DFT results

Formula  Symmetry  Functional  Calculated band gap Eg [eV]
GaAlNAs  Pmn21  DFT-PBEsol  0.0